At the r²SCAN+rVV10 level, Ta2Be10C7 [P-3m1, no. 164] shows a total magnetic moment per atom of 0.00 μB per atom.
At the r²SCAN+U level, Mg9Ni4Al2O16 [P4/mmm, no. 123] shows a total magnetic moment per atom of 0.00 μB per atom.
According to HSEsol, KNa2Be3Sb3 [P-62m] has a total magnetic moment per atom of 0.00 μB per atom.
According to DFT (r2SCAN), Cs2HfTe2Se [Cmc2_1, no. 36] has a total magnetic moment per atom of 0.00 μB per atom.